According to HSE, calcium ruthenium trioxide in R-3c, no. 167 (remark: doubtful) has a net spin moment of 0.40 Bohr magnetons per atom. At the TM level, the (100) surface of C<sub>2</sub>CaRu<sub>2</sub> in I4/mmm, no. 139 (5.7 Å film) shows a near-Fermi-level density of states (DOS, window half-width ≈ 0.2 eV) of 0.485 states/eV per atom. At the HLE16 level, a neutral P vacancy (next to 1 Ga and 3 In) in In3GaP3As in Amm2 (32-atom cell) (remark: doubtful) shows a total spin moment per cell of 0.330 μB and a largest local spin magnetic moment μ<sub>spin</sub> of 0.059 μB. According to DFT-LDA, the (11-20) surface of Al<sub>2</sub>Cu<sub>4</sub>Ni in R3m, no. 160 (5.3 Å film) has a calculated band gap of 0.00 eV.